Calculated properties

When Sr3SnSe (Pm-3m, #221) is calculated with optB88-vdW, the shear modulus (Hill average) is 19.86 GPa, the Young's modulus (Hill average) is 49.87 GPa, the elastic constant C11 is 87.00 GPa, the elastic constant C12 is 7.43 GPa, the elastic constant C44 is 11.98 GPa and the Poisson's ratio (Hill average) is 0.255.
We ran vdW-DF-cx on SC16 GaAs (Pa-3) (-1.5% uniaxial strain along [111]) and found that its theoretical band gap is 0.0 eV. In the lab, unstrained GaAs (F-43m) shows a band gap of 1.42 eV (300 K).
We ran LDA on CoPtNiSi3 (Pmm2) (-3.6% uniaxial strain along [100]) and found that its density of states within about 0.2 eV of the Fermi level is 0.551 states/eV per atom.
When V2WSi6 (C222) is calculated with GGA-PBEsol, the density of states within about 0.2 eV of the Fermi level is 0.465 states/eV per atom, the shear modulus (Hill average) is 163.9 GPa, the Young's modulus (Hill average) is 387.4 GPa, the Poisson's ratio (Hill average) is 0.182, the longitudinal speed of sound in a polycrystal is 8.014 km/s and the transverse speed of sound in a polycrystal is 4.996 km/s.
When CaNi2Pd2Al6 (Amm2, #38) (on the lattice of CaNi2Pd2Ga6) is calculated with r²SCAN, the mean distance to the nearest neighbour is 2.538 Å and the mean distance from the Al site to its first shell of neighbours is 2.755 Å.
When MgCd3SSe3 (P3m1) (-1.5% biaxial strain in the (0001) plane) is calculated with r²SCANh, the theoretical smallest direct gap is 2.043 eV.
When CsBe4Sb3 (P4/mmm, #123) is calculated with r²SCAN+D4, the formation energy is 0.0 eV per atom.
We ran r²SCAN+rVV10 on CoPt3GeSi3 (Pm) (remark: doubtful: it includes the strain energy of another functional's geometry) and found that its formation energy is -0.6 eV per atom.